{"formula": "Si5C4Ge", "sg": "R3m", "case": "at 7.5 GPa", "xc": "PBE", "N(E) within ~0.2 eV of EF [states/eV per atom]": 0.117}
{"formula": "Au3TaS2Te2", "sg": "Cmm2", "case": "-2.4% biaxial strain in the (010) plane, other dimensions held", "xc": "PBE", "calculated energy band gap [eV]": 0.72}
{"formula": "Ba₂MgCl₄I₂", "sg": "I4/mmm, tetragonal", "xc": "PBE", "cell volume per atom [Å3/atom]": 39.3}
{"formula": "zinc-blende BeSe", "sg": "F4̄3m, cubic", "expt.": "band gap 4.3 eV (adamantine, 300 K)", "xc": "LDA", "calculated energy band gap [eV]": 2.41}
{"formula": "Cd2HgS3", "sg": "Imm2", "case": "-0.75% biaxial strain in the (001) plane", "xc": "Stillinger-Weber (force field)", "cell volume per atom [Å3/atom]": 24.7}
{"formula": "Sn₂HfS₆", "sg": "P3̄m1, trigonal", "case": "-1% (0001) biaxial strain", "xc": "HSE06@PBE", "calculated energy band gap [eV]": 2.00}
{"formula": "LaTaO4", "sg": "P-4m2", "xc": "HSE06@PBE", "calculated energy band gap [eV]": 3.89}
{"formula": "ZnSiS₃", "case": "2D sheet", "xc": "LDA", "calculated energy band gap [eV]": 0.00}